First-principles data

Calculations on CO2 [Pnma] (at 1 GPa) with rev-vdW-DF2 (remark: doubtful: the pseudopotential, basis or grid may have caused an error) yield a calculated smallest direct gap of 7.266 eV.
Calculations on TiSn3S4Se4 [Pm] (+3% uniaxial strain along [010]) with r2SCAN+rVV10 yield a calculated band gap of 0.00 eV.